DFT results

When thermal ALD of Ru on Ru(10-15) from Ru(EtCp)2, then H2O (doses: 10 Pa for 2 s then 100 Pa for 10 s, with 5 s purges) is calculated with a mean-field microkinetic model on RPBE//rev-vdW-DF2 (worse than guessing on published processes) (remark: this model missed its lab check; every site acts as a step edge in the model; the precursor already loosens a ligand as it lands; the model has no sink for the precursor's carbon, so any that stays limits growth; no growth of Ru; that may be false, as this functional puts deposition too far uphill; not yet steady), the net number of Ru atoms deposited per unit area per cycle at 100 °C is 0.0063 atoms/nm².